| Compound | Space group | Theory | Remark | Heat of formation [eV atom⁻¹] |
|---|---|---|---|---|
| BiTaO4 | Pnc2 | MACE-MPA-0+D3(BJ) (machine-learned potential) | - | -2.42 |
| Sn2AgCu2 | P-3m1, #164 | PBEsol | - | 0.03 |
| HfZr3 | Pmm2 | r2SCAN | - | 0.00 |
| Ta3Ir6Cu2Au | Immm | LDA | doubtful: it includes the strain energy of another functional's geometry | -0.39 |